Computed values

We ran RPBE//rev-vdW-DF2 on SiHI2(ads) on CoSi(100) (Co/Si-terminated, precovered with Cp at 1.9 × 10¹⁴ cm⁻²) (in-plane cell area 1.56 nm²) (remark: the same calculation in rev-vdW-DF2 missed its lab check on clean surfaces; the clean surface's cell may differ in width) and found that its adsorption energy difference from the bare surface (positive if weaker) is 0.34 eV.

We ran r2SCAN+rVV10//rev-vdW-DF2 on incoming Si atom adsorbed on Mo(110) with 11.4 Si per nm² already on the surface (in-plane cell area 1.75 nm²) (remark: the same calculation in rev-vdW-DF2 missed its lab check on clean surfaces; the clean surface's cell may differ in width) and found that its adsorption energy difference from the bare surface (positive if weaker) is 0.25 eV.